Calculated properties

PBE0 run on berthierite (FeSb2S4), uniaxially strained by -2.4% along [100] (remark: doubtful) finished: calculated band gap = 2.16 eV
GGA-PBE run on Ni3GeSi2 [Pmm2, No. 25], (001) plane strained biaxially by +2% finished: calculated band gap = 0.00 eV